Computed values

formula, symmetry, case, theory, remark, calculated energy band gap [eV], measured
Pd4Cu5, Immm, -, HSE, -, 0.00, -
BeZnS2, I-42d, -, LDA+U, -, 3.02, -
Sc₃Cu₃SiGe₂(10-10) surface, "P-62m, no. 189", 5.6 Å film, r²SCAN, -, 0.00, -
Ti₅MoSi₄, "P4/m, no. 83", -, SCAN, -, 0.00, -
FeNb₂O₆(001) surface, "C2/m, no. 12", 6.0 Å film, HISS, -, 4.11, "bulk FeNb2O6 (columbite, Pbcn): band gap 2.08 eV (Fe2+ to Nb5+ charge transfer)"
Pd₃Au₄Cu(010) surface, "C2/m, no. 12", 4.0 Å film, HSE, -, 0.00, -
ordered In₀.₅Al₀.₅Se(010) surface, "P-1, no. 2", 15.1 Å film, HISS, -, 1.50, -
TlAu₃O₆, "C2/m, no. 12", -, LDA, -, 0.99, -
HfCoPt₂(100) surface, "I4/mmm, no. 139", 5.8 Å film, PBEsol+DMFT, -, 0.00, -
TaRuSi(010) surface, "P2₁/m, no. 11", 7.4 Å film, HSE, -, 0.00, "bulk TaRuSi (oI36, Ima2): band gap 0 eV (a metal, no gap)"
Ca3IrAl3Si2, P-62m, "(10-10) surface, 11.8 Å film", rMS-RPBEl, -, 0.00, -
ScSnTe(001) surface, "P4/nmm, no. 129", 8.8 Å film, HSE, -, 0.00, -
ordered Ga₀.₇₅Al₀.₂₅P₀.₇₅As₀.₂₅(010) surface, "Pmm2, no. 25", 9.7 Å film, HSE, -, 1.52, -
Ba₈ZnGa₂, "C2/m, no. 12", -, HSE, -, 0.00, -
LaGa₃Al(100) surface, "I4mm, no. 107", 6.7 Å film, GGA-PBEsol, -, 0.00, -
MoPd₃(10-10) surface, "R-3m, no. 166", 7.9 Å film, HISS, -, 0.00, -
SrUO₄, "R-3m, no. 166", -, HSE, -, 3.55, -
Sn₂PbGe₂STe₄, "P1, no. 1", -, HSE, -, 0.88, -
RhCoZnSn, "F-43m, no. 216", -, HISS, -, 0.00, -
TaRh, "P2/m, no. 10", -, HSE, -, 0.00, "TaRh (phase not stated): band gap 0 eV (a metal, no gap)"
Hf₆VAs₂(10-10) surface, "P-62m, no. 189", 6.4 Å film, HISS, -, 0.00, -
NaLiBe2As2, P-3m1, "(11-20) surface, 7.6 Å film", sX-LDA, -, 1.75, -
MgY2Sc, P4/mmm, "(110) surface, 5.0 Å film", HSE, -, 0.00, -
ordered GaAs₀.₄Sb₀.₆, "Cm, no. 8", -, AM05, doubtful: the gap is so narrow that the bands may be crossed or inverted, 0.04, -